Calculated properties

Within HSE06 + spin-orbit coupling, GaAs0.5Sb0.5/CdS0.875Se0.125 on InP(110) (remark: this method failed a lab check: barrier for electrons) is found to have an electron barrier from the first layer into the second of -0.450 eV.